## SnRu5Hf4(101) surface in P4/mmm, no. 123, film thickness 9.5 Å
HISS results
vacuum work function: 3.5 eV